Relaxed structures from a DFT study of these cases:
- a Ga dangling bond (backed by three N) with added S near the interface of SiO2 on the polar faces of GaN
- a Ga dangling bond (backed by three N) near the interface of SiO2 on the polar faces of GaN

They can include metastable forms and reference structures, such as a clean host or a free molecule. Learned potentials proposed many of the starting structures, and made any amorphous part.

A periodic cell (Ga79H5N75O73SSi33, charge +3), relaxed in r2SCAN:
266
Lattice="11.4786 0 0 -0.4415 11.4701 0 0.483 -0.349 25.1699" pbc="T T T"
N 2.292 8.866 0.432
N 8.45 7.227 0.516
N 4.586 11.13 0.601
N 9.37 4.207 0.703
N 6.241 4.909 0.744
N 3.215 5.754 0.717
N 0.107 6.501 0.712
N 5.4 8.032 0.683
N 1.88 0.48 0.846
N 1 3.493 0.85
N 10.7 9.582 0.828
N 7.713 10.371 0.841
N 10.306 1.208 0.904
N 7.186 1.949 0.889
N 4.095 2.745 0.954
Ga 10.243 7.756 1.248
Ga 4.06 9.365 1.209
Ga 3.71 0.903 1.337
Ga 8.007 5.458 1.267
Ga 1.866 7.083 1.256
Ga 7.187 8.569 1.32
Ga 1.018 10.109 1.313
Ga 6.752 0.135 1.372
Ga 8.968 2.455 1.425
Ga 2.751 4.021 1.436
Ga 11.112 4.764 1.357
Ga 4.986 6.229 1.37
Ga 0.556 1.728 1.489
Ga 5.867 3.21 1.51
Ga 9.446 10.91 1.484
N 10.24 7.8 3.249
N 4.077 9.341 3.218
N 6.738 0.147 3.337
N 3.67 0.917 3.324
N 11.137 4.751 3.324
N 8.047 5.522 3.262
N 4.972 6.28 3.315
N 1.885 7.069 3.25
N 7.175 8.559 3.28
N 1.012 10.093 3.283
N 0.574 1.706 3.416
N 8.939 2.465 3.384
N 5.856 3.218 3.429
N 2.757 4.004 3.374
N 9.407 10.87 3.415
Ga 1.906 0.402 3.949
Ga 3.203 5.798 3.95
Ga 0.111 6.548 3.902
Ga 8.497 7.287 3.933
Ga 5.4 8.073 3.917
Ga 2.338 8.834 3.926
Ga 10.733 9.564 3.939
Ga 4.533 11.102 3.95
Ga 10.279 1.196 4.007
Ga 7.179 1.924 3.997
Ga 4.075 2.702 3.995
Ga 0.99 3.499 3.994
Ga 9.366 4.264 3.957
Ga 6.302 5.02 3.974
Ga 7.622 10.341 3.954
N 1.889 0.411 5.909
N 7.159 1.944 5.939
N 0.987 3.492 5.936
N 9.363 4.273 5.917
N 6.288 5.03 5.929
N 3.211 5.796 5.909
N 0.114 6.551 5.892
N 8.492 7.307 5.909
N 5.405 8.074 5.898
N 2.337 8.844 5.901
N 10.735 9.586 5.906
N 7.615 10.354 5.914
N 4.53 11.114 5.923
N 10.274 1.197 5.957
N 4.069 2.722 5.952
Ga 3.642 0.923 6.547
Ga 0.583 1.695 6.545
Ga 8.923 2.479 6.521
Ga 2.745 4.022 6.549
Ga 11.137 4.761 6.527
Ga 1.887 7.063 6.522
Ga 10.258 7.82 6.529
Ga 7.164 8.583 6.547
Ga 1.013 10.114 6.548
Ga 9.391 10.858 6.513
Ga 6.738 0.16 6.557
Ga 5.848 3.243 6.552
Ga 8.038 5.533 6.574
Ga 4.968 6.299 6.572
Ga 4.096 9.339 6.568
N 6.747 0.17 8.522
N 3.639 0.937 8.508
N 0.598 1.687 8.51
N 8.906 2.484 8.456
N 5.842 3.257 8.51
N 2.72 4.04 8.501
N 11.136 4.745 8.496
N 1.894 7.066 8.486
N 10.251 7.839 8.519
N 7.162 8.598 8.519
N 1.026 10.132 8.536
N 9.403 10.863 8.467
N 8.021 5.531 8.551
N 4.971 6.295 8.557
N 4.102 9.341 8.56
Ga 10.255 1.215 8.999
Ga 0.124 6.541 9.018
Ga 7.158 1.972 9.133
Ga 4.053 2.756 9.063
Ga 9.359 4.237 9.107
Ga 8.46 7.319 9.13
Ga 2.319 8.832 9.142
Ga 10.741 9.64 9.116
Ga 4.535 11.161 9.122
Ga 1.91 0.433 9.214
Ga 0.986 3.467 9.15
Ga 6.258 5.007 9.237
Ga 3.204 5.79 9.185
Ga 5.436 8.058 9.203
Ga 7.653 10.377 9.151
N 10.226 1.241 10.881
N 3.998 2.805 10.954
N 0.102 6.556 10.972
N 7.129 1.983 11.094
N 9.36 4.226 11.062
N 8.463 7.329 11.129
N 2.338 8.819 11.137
N 7.725 10.4 11.103
N 4.521 11.177 11.11
N 0.923 3.434 11.171
N 3.189 5.799 11.151
N 5.455 8.077 11.236
N 10.795 9.624 11.158
N 1.941 0.442 11.296
N 6.239 4.995 11.283
Ga 10.25 7.84 11.376
Ga 11.112 4.779 11.54
Ga 4.115 9.377 11.497
Ga 6.784 0.187 11.712
Ga 3.76 1.088 11.746
Ga 0.431 1.587 11.694
Ga 8.916 2.434 11.691
Ga 5.732 3.148 11.737
Ga 8.053 5.503 11.723
Ga 1.848 7.035 11.704
Ga 9.5 10.979 11.654
Ga 2.716 3.996 11.805
Ga 7.23 8.668 11.883
Ga 1.074 10.105 11.931
Ga 4.923 6.297 11.965
O 10.982 0.318 13.157
O 4.901 2.048 13.195
H 2.668 3.942 13.331
O 6.646 -0.179 13.445
O 8.601 5.452 13.436
O 9.01 2.013 13.457
O 11.246 5.615 13.467
O 7.406 8.921 13.673
O 1.402 9.684 13.675
O 4.829 6.32 13.795
S 0.963 6.714 13.901
Si 9.863 0.902 14.264
Si 9.802 5.456 14.442
Si 7.084 10.341 14.403
O 8.517 11.099 14.715
Si 5 2.393 14.808
O 3.034 7.937 14.758
O 6.148 3.568 14.873
Si 2.368 9.436 14.944
O 3.587 10.504 14.921
Si 3.965 6.624 15.12
O 10.041 4.085 15.178
O 3.543 2.896 15.31
O 2.833 5.438 15.342
O 9.843 6.755 15.379
O 10.653 1.566 15.508
O 5.407 1.134 15.714
O 0.981 3.474 15.743
O 6.123 10.204 15.715
Si 2.515 3.952 15.965
O 7.532 5.749 15.952
Si 4.741 11.016 15.974
Si 10.922 3.06 16.075
Si 6.854 4.255 16.178
O 1.572 9.477 16.321
O 4.802 6.809 16.517
Si 8.629 6.88 16.469
O 8.262 8.45 16.629
O 7.915 3.213 16.79
O 10.533 9.834 16.848
O 5.648 4.468 17.237
O 2.699 4.071 17.531
Si 0.512 9.547 17.528
Si 9.055 9.602 17.488
O 4.191 10.754 17.465
O 10.378 3.183 17.602
O 8.13 10.918 17.679
Si 5.305 5.939 17.842
O 9.176 6.393 17.903
Si 8.821 3.114 18.146
O 0.533 8.126 18.319
O 0.942 10.762 18.52
O 6.656 6.413 18.639
O 8.543 1.74 18.916
Si 2.789 4.851 18.933
O 4.101 5.814 18.898
Si 4.852 -0.218 19.002
Si 7.996 0.226 19.007
O 9.4 9.13 19.003
O 6.404 0.187 19.104
O 8.366 4.314 19.145
Si 8.168 5.925 19.092
O 1.492 5.775 19.18
O 3.995 1.14 19.253
Si 1.002 7.257 19.611
Si 1.181 -0.156 20.043
O 2.938 3.643 19.967
O 3.995 10.031 20.006
O 1.634 1.386 20.241
Si 3.117 2.071 20.261
O 2.265 8.011 20.278
O 8.113 10.963 20.345
Si 9.44 10.049 20.352
O 10.671 11.093 20.429
O 8.603 6.596 20.483
O 11.246 7.053 20.658
Si 2.845 9.364 20.948
O 1.649 10.448 21.058
Si 9.796 7.324 21.311
O 9.542 8.915 21.482
O 3.918 2.146 21.66
O 5.426 0.067 22.315
O 3.243 8.966 22.484
Si 4.815 1.473 22.788
O 9.68 6.741 22.847
O 5.725 8.96 23.394
O 4.92 4.467 23.5
O 11.077 4.566 23.541
O 1.123 7.641 23.494
O 9.752 2.223 23.637
O 6.011 2.275 23.553
O 8.373 4.426 23.622
O 2.321 5.031 23.565
O 1.125 1.211 23.733
O 6.976 6.557 23.659
O 7.782 -0.235 23.812
O 4.285 6.898 23.782
O 8.31 8.642 23.818
Si 2.269 8.711 23.776
Ga 5.601 10.692 23.787
O 9.913 10.658 23.824
O 3.718 0.97 23.935
Ga 0.754 5.897 23.91
Si 8.533 7.058 23.94
O 1.594 10.197 23.884
Si 9.793 3.768 24.042
Ga 6.62 4.061 23.958
Ga 10.857 0.901 24.087
Si 3.766 5.383 24.089
Si 5.736 7.56 24.077
Si 8.445 10.176 24.234
Si 2.298 0.273 24.252
H 7.658 1.565 25.032
H 1.492 3.097 24.995
H 11.131 9.355 24.98
H 4.652 2.427 25.108

A periodic cell (Ga79H5N75O73SSi33, net moment 1 μB), relaxed in r2SCAN:
266
Lattice="11.4786 0 0 -0.4415 11.4701 0 0.483 -0.349 25.1699" pbc="T T T"
N 2.309 8.895 0.426
N 8.467 7.253 0.514
N 4.607 11.162 0.591
N 9.39 4.231 0.694
N 6.259 4.931 0.732
N 3.232 5.782 0.711
N 0.123 6.526 0.713
N 5.422 8.062 0.679
N 1.903 0.512 0.839
N 1.022 3.521 0.842
N 10.722 9.614 0.818
N 7.734 10.402 0.829
N 10.327 1.235 0.897
N 7.208 1.976 0.882
N 4.125 2.775 0.954
Ga 4.083 9.398 1.208
Ga 3.735 0.936 1.338
Ga 8.023 5.48 1.265
Ga 1.888 7.109 1.256
Ga 10.264 7.787 1.251
Ga 7.207 8.6 1.324
Ga 1.041 10.141 1.313
Ga 6.772 0.164 1.372
Ga 8.988 2.48 1.427
Ga 2.776 4.046 1.433
Ga 11.131 4.787 1.36
Ga 5.009 6.252 1.365
Ga 0.576 1.756 1.49
Ga 5.895 3.239 1.518
Ga 9.465 10.938 1.486
N 1.913 7.1 3.236
N 10.266 7.832 3.238
N 4.109 9.371 3.207
N 6.771 0.177 3.331
N 3.699 0.948 3.317
N 11.161 4.777 3.317
N 8.073 5.55 3.252
N 5.004 6.31 3.305
N 7.205 8.591 3.272
N 1.039 10.126 3.272
N 0.601 1.735 3.409
N 8.967 2.493 3.377
N 5.89 3.249 3.43
N 2.785 4.035 3.365
N 9.432 10.902 3.408
Ga 1.933 0.437 3.949
Ga 3.234 5.831 3.942
Ga 0.137 6.58 3.894
Ga 8.521 7.316 3.932
Ga 5.431 8.103 3.918
Ga 2.367 8.867 3.918
Ga 10.758 9.598 3.937
Ga 4.564 11.134 3.946
Ga 10.305 1.228 4.011
Ga 7.21 1.955 4.005
Ga 4.107 2.736 3.993
Ga 1.019 3.53 3.991
Ga 9.387 4.294 3.959
Ga 6.332 5.055 3.983
Ga 7.65 10.37 3.965
N 1.926 0.447 5.902
N 7.202 1.973 5.94
N 4.113 2.756 5.942
N 1.026 3.522 5.925
N 9.387 4.3 5.91
N 6.329 5.066 5.933
N 3.254 5.831 5.888
N 0.151 6.584 5.864
N 8.526 7.333 5.894
N 5.453 8.103 5.887
N 2.377 8.877 5.876
N 10.769 9.621 5.889
N 7.655 10.377 5.917
N 4.572 11.146 5.905
N 10.311 1.227 5.955
Ga 3.69 0.953 6.538
Ga 0.617 1.728 6.549
Ga 8.965 2.506 6.541
Ga 2.79 4.061 6.536
Ga 11.165 4.795 6.507
Ga 1.926 7.096 6.51
Ga 10.29 7.85 6.52
Ga 1.051 10.139 6.537
Ga 9.43 10.887 6.528
Ga 6.778 0.185 6.567
Ga 5.894 3.277 6.559
Ga 8.079 5.572 6.601
Ga 5.007 6.335 6.585
Ga 7.21 8.601 6.577
Ga 4.142 9.366 6.559
N 11.159 4.779 8.444
N 6.794 0.196 8.515
N 3.697 0.97 8.488
N 0.637 1.73 8.52
N 8.958 2.502 8.474
N 5.897 3.295 8.509
N 2.777 4.087 8.476
N 1.938 7.103 8.451
N 10.288 7.869 8.469
N 7.224 8.607 8.542
N 4.162 9.367 8.512
N 1.068 10.159 8.504
N 9.451 10.892 8.473
N 8.075 5.575 8.573
N 5.012 6.336 8.556
Ga 10.295 1.229 9.039
Ga 0.153 6.578 8.999
Ga 7.2 1.995 9.147
Ga 4.101 2.795 9.052
Ga 1.028 3.554 9.102
Ga 9.406 4.266 9.136
Ga 2.393 8.87 9.13
Ga 10.781 9.635 9.124
Ga 4.58 11.16 9.142
Ga 1.969 0.453 9.15
Ga 3.241 5.846 9.19
Ga 8.553 7.356 9.22
Ga 7.695 10.396 9.162
Ga 6.304 5.057 9.253
Ga 5.473 8.105 9.254
N 4.045 2.85 10.936
N 0.156 6.551 10.879
N 10.312 1.246 10.953
N 7.182 2.007 11.102
N 0.992 3.537 11.086
N 9.402 4.229 11.07
N 2.394 8.88 11.066
N 10.839 9.644 11.092
N 7.763 10.422 11.102
N 4.574 11.203 11.071
N 3.217 5.869 11.165
N 8.604 7.355 11.224
N 5.514 8.106 11.226
N 2.002 0.487 11.29
N 6.273 5.037 11.28
Ga 0.569 1.73 11.457
Ga 11.144 4.844 11.613
Ga 1.841 7.12 11.646
Ga 6.811 0.197 11.696
Ga 3.847 1.111 11.711
Ga 8.968 2.452 11.739
Ga 5.783 3.19 11.718
Ga 10.438 7.841 11.667
Ga 9.538 10.95 11.697
Ga 2.765 4.062 11.784
Ga 8.103 5.52 11.772
Ga 1.114 10.125 11.762
Ga 7.282 8.672 11.881
Ga 4.162 9.422 11.87
Ga 4.959 6.365 11.975
O 4.899 2.062 13.178
O 10.727 -0.085 13.336
H 2.687 3.94 13.301
O 11.079 5.524 13.346
O 6.601 -0.149 13.434
O 8.981 1.9 13.468
O 8.411 5.247 13.521
S 0.558 7.72 13.583
O 7.399 8.97 13.68
O 1.304 9.376 13.663
O 4.782 6.317 13.813
Si 9.743 0.761 14.335
Si 9.787 5.351 14.329
Si 6.959 10.342 14.427
Si 4.942 2.384 14.788
O 6.091 3.54 14.907
O 3.325 10.627 14.947
O 3.165 7.99 15.016
Si 2.341 9.354 15.03
O 8.267 11.153 14.989
O 9.98 4.036 15.221
Si 3.941 6.562 15.164
O 3.483 2.877 15.277
O 2.767 5.424 15.318
O 9.737 6.654 15.313
O 10.628 1.487 15.494
O 5.882 10.109 15.645
O 5.33 1.118 15.706
O 0.94 3.406 15.75
Si 2.456 3.948 15.926
Si 4.582 11.02 15.947
Si 10.877 2.992 16.044
O 7.433 5.674 16.036
Si 6.819 4.165 16.218
O 1.405 9.457 16.305
Si 8.584 6.779 16.434
O 4.794 6.635 16.573
O 8.182 8.349 16.625
O 7.89 3.106 16.791
O 10.405 9.814 16.88
O 5.651 4.308 17.341
O 2.682 4.024 17.5
Si 0.389 9.54 17.542
Si 8.922 9.521 17.484
O 4.079 10.753 17.459
O 10.36 3.062 17.6
O 7.954 10.799 17.71
Si 5.289 5.792 17.898
O 9.147 6.33 17.887
Si 8.809 3.014 18.133
O 0.457 8.137 18.36
O 0.847 10.77 18.508
O 6.628 6.293 18.711
O 8.501 1.647 18.921
Si 2.725 4.783 18.907
Si 4.748 -0.224 18.991
Si 7.891 0.158 19.025
O 4.079 5.685 18.962
O 9.289 9.06 19.003
O 6.299 0.178 19.131
O 8.383 4.225 19.138
O 1.44 5.746 19.099
Si 8.166 5.836 19.084
O 3.89 1.131 19.236
Si 0.974 7.213 19.592
O 2.751 3.581 19.964
O 3.885 10.025 19.988
Si 1.092 -0.225 20.06
O 2.277 7.914 20.241
Si 3.05 2.037 20.296
Si 9.351 9.991 20.339
O 1.599 1.282 20.365
O 8.008 10.884 20.362
O 10.564 11.061 20.396
O 8.624 6.504 20.477
O 11.249 7.004 20.674
Si 2.78 9.291 20.929
O 1.496 10.273 21.028
Si 9.787 7.27 21.306
O 9.515 8.86 21.462
O 3.953 2.174 21.627
O 5.345 0.047 22.32
O 3.22 8.916 22.449
Si 4.841 1.495 22.779
O 9.675 6.729 22.852
O 5.74 8.989 23.389
O 6.063 2.264 23.525
O 4.919 4.486 23.505
O 11.087 4.598 23.535
O 1.097 7.692 23.522
O 9.785 2.252 23.614
O 8.372 4.429 23.621
O 2.334 5.093 23.551
O 1.135 1.228 23.72
O 6.99 6.594 23.653
O 7.803 -0.218 23.784
O 4.298 6.936 23.791
Si 2.282 8.732 23.779
O 8.345 8.667 23.811
Ga 5.616 10.729 23.766
O 9.929 10.684 23.803
O 3.713 1.083 23.939
Ga 0.761 5.932 23.922
Si 8.541 7.083 23.948
O 1.67 10.246 23.856
Si 9.802 3.793 24.038
Ga 6.612 4.028 23.95
Ga 10.871 0.925 24.094
Si 3.787 5.416 24.084
Si 5.75 7.593 24.079
Si 8.463 10.203 24.228
Si 2.329 0.323 24.251
H 7.666 1.596 25.026
H 1.514 3.124 24.988
H 11.149 9.382 24.971
H 4.68 2.453 25.108

A periodic cell (Ga79H5N75O73SSi33, charge +1), relaxed in r2SCAN:
266
Lattice="11.4786 0 0 -0.4415 11.4701 0 0.483 -0.349 25.1699" pbc="T T T"
N 2.308 8.894 0.434
N 8.464 7.252 0.52
N 4.604 11.162 0.601
N 9.388 4.231 0.704
N 6.256 4.931 0.744
N 3.23 5.782 0.722
N 0.122 6.527 0.722
N 5.419 8.061 0.689
N 1.901 0.51 0.848
N 10.72 9.613 0.827
N 7.732 10.401 0.841
N 10.325 1.235 0.906
N 7.205 1.975 0.894
N 1.02 3.52 0.851
N 4.122 2.774 0.965
Ga 4.081 9.397 1.211
Ga 3.733 0.934 1.342
Ga 8.02 5.48 1.266
Ga 1.887 7.11 1.259
Ga 10.262 7.785 1.252
Ga 7.205 8.599 1.326
Ga 1.04 10.139 1.314
Ga 6.769 0.162 1.377
Ga 8.986 2.479 1.43
Ga 2.774 4.046 1.437
Ga 11.129 4.787 1.362
Ga 5.007 6.252 1.37
Ga 0.574 1.754 1.493
Ga 5.892 3.238 1.523
Ga 9.464 10.938 1.49
N 1.911 7.1 3.247
N 10.263 7.831 3.247
N 4.106 9.371 3.22
N 6.767 0.176 3.343
N 3.697 0.947 3.329
N 11.159 4.776 3.327
N 8.071 5.549 3.26
N 5.001 6.31 3.317
N 7.201 8.59 3.282
N 1.037 10.125 3.281
N 0.598 1.734 3.417
N 8.965 2.491 3.386
N 5.886 3.247 3.441
N 2.783 4.034 3.375
N 9.43 10.901 3.417
Ga 3.23 5.83 3.943
Ga 0.135 6.579 3.894
Ga 8.519 7.314 3.931
Ga 5.427 8.103 3.92
Ga 2.365 8.867 3.921
Ga 10.756 9.597 3.937
Ga 1.93 0.435 3.95
Ga 10.302 1.227 4.013
Ga 7.207 1.954 4.006
Ga 4.104 2.736 3.994
Ga 1.016 3.528 3.992
Ga 9.384 4.293 3.958
Ga 6.33 5.054 3.983
Ga 7.648 10.369 3.964
Ga 4.56 11.133 3.951
N 1.921 0.444 5.912
N 7.199 1.971 5.949
N 1.024 3.519 5.934
N 9.383 4.298 5.917
N 6.326 5.063 5.941
N 3.249 5.829 5.899
N 0.148 6.581 5.875
N 8.522 7.332 5.901
N 5.447 8.103 5.904
N 2.374 8.877 5.892
N 10.767 9.621 5.897
N 7.653 10.377 5.926
N 4.568 11.144 5.924
N 10.308 1.226 5.966
N 4.109 2.755 5.952
Ga 3.681 0.955 6.537
Ga 8.962 2.505 6.541
Ga 2.785 4.058 6.536
Ga 11.162 4.789 6.502
Ga 1.922 7.094 6.508
Ga 10.288 7.852 6.514
Ga 1.045 10.14 6.539
Ga 9.429 10.886 6.529
Ga 6.779 0.185 6.562
Ga 0.614 1.725 6.55
Ga 5.89 3.274 6.557
Ga 8.077 5.568 6.596
Ga 5.003 6.329 6.578
Ga 7.209 8.602 6.568
Ga 4.135 9.366 6.564
N 11.156 4.769 8.449
N 6.793 0.196 8.524
N 3.685 0.974 8.498
N 0.637 1.723 8.531
N 8.953 2.501 8.482
N 5.892 3.289 8.516
N 2.772 4.087 8.486
N 1.934 7.102 8.462
N 10.286 7.873 8.471
N 7.223 8.609 8.545
N 1.063 10.158 8.52
N 9.447 10.89 8.482
N 8.072 5.57 8.58
N 5.007 6.326 8.564
N 4.153 9.368 8.553
Ga 10.294 1.229 9.037
Ga 0.143 6.572 8.975
Ga 7.198 1.996 9.148
Ga 4.096 2.798 9.055
Ga 1.026 3.543 9.101
Ga 9.403 4.263 9.132
Ga 2.361 8.865 9.126
Ga 10.778 9.637 9.136
Ga 4.578 11.191 9.111
Ga 1.961 0.448 9.175
Ga 6.303 5.046 9.248
Ga 3.233 5.841 9.193
Ga 8.554 7.355 9.203
Ga 5.488 8.084 9.213
Ga 7.695 10.397 9.166
N 4.043 2.849 10.943
N 0.144 6.554 10.856
N 10.306 1.251 10.951
N 7.173 2.001 11.11
N 0.986 3.533 11.105
N 9.405 4.234 11.089
N 2.386 8.879 11.113
N 10.846 9.642 11.108
N 7.759 10.422 11.113
N 4.558 11.215 11.08
N 3.207 5.869 11.174
N 8.588 7.36 11.203
N 5.505 8.104 11.247
N 1.995 0.479 11.311
N 6.271 5.036 11.286
Ga 0.559 1.718 11.484
Ga 4.168 9.415 11.488
Ga 11.151 4.853 11.563
Ga 10.417 7.851 11.649
Ga 6.821 0.2 11.726
Ga 3.817 1.127 11.74
Ga 8.965 2.445 11.741
Ga 5.778 3.185 11.728
Ga 1.822 7.102 11.668
Ga 9.541 10.954 11.696
Ga 2.763 4.056 11.794
Ga 8.098 5.534 11.752
Ga 7.298 8.677 11.899
Ga 1.084 10.133 11.896
Ga 4.947 6.334 11.992
O 4.907 2.041 13.18
O 10.741 -0.041 13.32
H 2.696 3.931 13.31
O 11.155 5.654 13.404
O 6.081 11.173 13.413
O 8.927 1.876 13.463
O 8.474 5.344 13.498
S 0.384 7.374 13.575
O 1.325 9.493 13.64
O 7.406 8.904 13.702
O 4.794 6.299 13.816
Si 9.728 0.759 14.328
Si 9.785 5.397 14.381
Si 6.95 10.281 14.441
Si 4.955 2.375 14.796
O 6.098 3.544 14.882
O 3.131 7.989 14.874
O 3.383 10.594 14.902
O 8.256 11.128 14.939
Si 2.306 9.378 14.953
O 10.037 4.01 15.104
Si 3.91 6.583 15.141
O 3.5 2.879 15.283
O 2.752 5.424 15.298
O 9.769 6.653 15.389
O 10.594 1.484 15.498
O 5.358 1.102 15.691
O 0.952 3.384 15.728
O 5.902 10.084 15.68
Si 2.462 3.947 15.925
Si 4.591 11.001 15.945
Si 10.885 2.988 16.025
O 7.432 5.711 15.999
Si 6.803 4.204 16.194
O 1.453 9.446 16.296
Si 8.565 6.81 16.465
O 4.751 6.685 16.556
O 8.191 8.384 16.618
O 7.89 3.164 16.765
O 10.437 9.815 16.856
O 5.621 4.356 17.294
O 4.065 10.762 17.449
O 2.66 4.041 17.498
Si 0.424 9.537 17.522
Si 8.957 9.548 17.477
O 10.344 3.128 17.561
O 8 10.836 17.683
Si 5.256 5.833 17.877
O 9.117 6.353 17.91
Si 8.796 3.054 18.116
O 0.466 8.13 18.337
O 0.866 10.763 18.501
O 6.601 6.319 18.689
O 8.499 1.677 18.882
Si 2.712 4.793 18.911
O 4.055 5.712 18.944
Si 4.758 -0.226 18.984
Si 7.907 0.18 18.997
O 9.308 9.082 18.994
O 6.314 0.17 19.091
O 8.353 4.247 19.135
O 1.422 5.745 19.118
Si 8.129 5.857 19.101
O 3.914 1.134 19.245
Si 0.962 7.222 19.59
Si 1.109 -0.217 20.049
O 2.775 3.588 19.958
O 3.901 10.02 19.98
O 2.261 7.926 20.241
O 1.606 1.296 20.34
Si 3.062 2.041 20.295
Si 9.359 10.011 20.333
O 8.026 10.919 20.338
O 10.583 11.067 20.395
O 8.586 6.526 20.49
O 11.221 7.027 20.658
Si 2.788 9.298 20.925
O 1.52 10.298 21.029
Si 9.765 7.289 21.306
O 9.489 8.879 21.46
O 3.946 2.178 21.638
O 5.346 0.052 22.322
O 3.222 8.916 22.447
Si 4.838 1.497 22.786
O 9.668 6.74 22.849
O 5.733 8.991 23.402
O 6.059 2.265 23.538
O 4.919 4.489 23.513
O 11.082 4.603 23.544
O 1.099 7.691 23.528
O 9.78 2.253 23.627
O 8.37 4.436 23.635
O 2.332 5.087 23.564
O 1.134 1.227 23.73
O 6.983 6.593 23.661
O 7.801 -0.215 23.798
O 4.29 6.939 23.803
Si 2.285 8.73 23.777
O 8.337 8.667 23.824
Ga 5.614 10.732 23.768
O 9.928 10.682 23.817
O 3.715 1.079 23.95
Ga 0.76 5.932 23.926
O 1.672 10.243 23.864
Si 9.8 3.795 24.046
Ga 6.61 4.029 23.955
Si 8.536 7.081 23.951
Ga 10.869 0.924 24.097
Si 3.784 5.416 24.092
Si 5.745 7.593 24.086
Si 8.46 10.202 24.236
Si 2.329 0.321 24.256
H 7.662 1.595 25.037
H 1.513 3.123 24.997
H 11.147 9.382 24.979
H 4.679 2.451 25.119
